{"compound": "CsAgUTe3", "space_group": "Cmcm", "system": "(010) surface, ending in half a plane of Cs over 2 Te", "method": "r²SCAN+rVV10", "outer atoms move out from slab middle (Cs) [Å]": -0.31}
{"compound": "monoclinic HfO2", "system": "Li interstitial migration, q = +1", "method": "HSE06", "remark": "this method missed its lab check", "migration barrier (within the (1 0 0) plane) [eV]": 1.21}
{"compound": "Mg2NiO3", "space_group": "C2/m, No. 12", "method": "r²SCAN+U", "computed band gap [eV]": 4.1}
{"compound": "BaLaAuSeS2", "space_group": "Cmcm, No. 63", "system": "missing Se atom (VSe)", "method": "DD-RSH-CAM", "remark": "further charges may be stable", "transition level above valence band (+2/0) [eV]": 0.91, "transition level below conduction band (+2/0) [eV]": 1.80, "transition level above valence band (0/-2) [eV]": 2.63, "transition level below conduction band (0/-2) [eV]": 0.08}
{"compound": "Hf4NbC5", "space_group": "R-3m, No. 166", "system": "(10-110) facet, top layer Hf4NbC5, then Hf4NbC5", "method": "r²SCAN", "outer atoms move out from slab middle (Hf) [Å]": -0.07, "outer atoms move out from slab middle (Nb) [Å]": -0.23}
{"compound": "zinc-blende GeSi", "space_group": "F-43m", "system": "W on Ge's site, in the growth that favours it most", "method": "r²SCAN with HSE06 band edges", "remark": "further charges may be stable", "formation energy with Fermi level in mid gap [eV]": 4.40}
{"compound": "KYGeS4", "space_group": "P21, No. 4", "system": "(10-4) facet, top layer K (out of K2Y2), then S, a half-occupied layer of K2Y2, Ge, 3 S, S, 3 S, Ge, KY2 (out of K2Y2) and Ge", "method": "r²SCAN+rVV10", "surface energy [J/m²]": 0.4}
{"compound": "MgIn2SnAs4", "space_group": "I-42m, No. 121", "method": "r²SCAN+rVV10", "energy above hull [meV/atom]": 0.0, "cohesive energy [eV/atom]": 3.23, "density [g/cm³]": 5.03, "formation energy with spin-orbit coupling [eV/atom]": -0.381}
{"compound": "Sr5Ti2N6", "space_group": "C2/c, No. 15", "system": "Ti on the Sr site (TiSr), site 8f at 0.16 0.38 0.72, in the growth that favours it most", "method": "r²SCAN with HSE06 band edges", "formation energy with Fermi level at valence band top (charge +2) [eV]": -1.07, "formation energy with Fermi level at valence band top (charge 0) [eV]": 3.06}
{"compound": "orthorhombic antiperovskite Ca3AsN", "system": "Li substituting for Ca (LiCa), site 8d at 0.22 0.02 0.72, in the growth that favours it most", "method": "r²SCAN with HSE06 band edges", "formation energy with Fermi level at valence band top (charge 0) [eV]": 1.25, "formation energy with Fermi level at valence band top (charge -1) [eV]": 1.25}
{"compound": "ZrTiTe4", "space_group": "P2/m", "method": "r²SCAN+rVV10", "layer spacing in the crystal [Å]": 6.66, "shortest contact between layers [Å]": 3.87}
{"compound": "RhIr3", "space_group": "I4/mmm, No. 139", "system": "(112) facet, top layer RhIr3, then RhIr3", "method": "r²SCAN", "work function [eV]": 5.4}